Calculated properties

According to vdW-DF, PbGe2C in P3m1, No. 156 has a formation energy of 0.47 eV per atom.
According to PBE, MgCuBiBr in P4/mmm has a formation energy of -0.13 eV per atom.
At the PBEsol level, cubic lead hafnate shows a formation energy of -2.52 eV per atom.
At the LDA level, ordered In0.25Ga0.75P0.75As0.25 in P3m1, No. 156 shows a formation energy of -0.32 eV per atom.
At the PBE level, AgCuH2O2 in P-4m2, No. 115 shows a formation energy of -0.40 eV per atom.
According to MACE-MPA-0 (machine-learned potential), Na2MgSn in P6_3/mmc, No. 194 has a formation energy of -0.20 eV per atom.
At the PBE level, Ca2Sm2Ni4Si3 in Cmcm, No. 63 shows a formation energy of -0.59 eV per atom.
According to PBE, MgMnTi4O8 in F-43m, No. 216 (remark: doubtful: it includes the strain energy of another functional's geometry) has a formation energy of -2.65 eV per atom.
According to LAK, ZrNb3C2N2 in Pm (remark: doubtful: it includes the strain energy of another functional's geometry) has a formation energy of -0.75 eV per atom.
At the PET-MAD-S 1.6 (machine-learned potential) level, Mg2ZnTe3 in I-4m2, No. 119 shows a formation energy of -0.91 eV per atom.
At the r2SCAN level, Zn5S2Se3 in I-4m2 (remark: doubtful: it includes the strain energy of another functional's geometry) shows a formation energy of -0.89 eV per atom.
At the LDA level, CdMnS2 in P3m1 (remark: not the ground state) shows a formation energy of -0.59 eV per atom.
According to PBEsol, Hf3InN4 in Pm-3m, No. 221 has a formation energy of -1.31 eV per atom.
According to PBE+U, InCo7O12 in Im-3 has a formation energy of -1.26 eV per atom.
According to PBEsol, HgZn2STe2 in P3m1, No. 156 has a formation energy of -0.35 eV per atom.
According to PET-OMat-S (machine-learned potential), ordered In0.5Ga0.5As0.5Sb0.5 in Pm, No. 6 has a formation energy of -0.17 eV per atom.
According to r2SCAN, ordered PtGe0.125Si0.875 in Pm, No. 6 (remark: doubtful: it includes the strain energy of another functional's geometry) has a formation energy of -0.66 eV per atom.
At the LDA level, alpha-CsSb in P212121 shows a formation energy of -0.50 eV per atom.
At the PET-MAD-S 1.6 (machine-learned potential) level, ordered Cd0.8Zn0.2Te in Imm2, No. 44 shows a formation energy of -0.58 eV per atom.
At the MACE-MPA-0 (machine-learned potential) level, Ag6AlBi in Pmm2, No. 25 shows a formation energy of 0.02 eV per atom.
According to r2SCAN, cubic cadmium hafnate has a formation energy of -2.55 eV per atom.
At the r2SCAN level, ScTaO4 in Cmc21 shows a formation energy of -3.36 eV per atom.
At the TPSS level, ordered Hf0.5Zr0.5SiO4 in P2, No. 3 (remark: doubtful: it includes the strain energy of another functional's geometry) shows a formation energy of -2.95 eV per atom.
At the PBEsol level, MnFeCr4S8 in F-43m, No. 216 (remark: not the ground state) shows a formation energy of -0.60 eV per atom.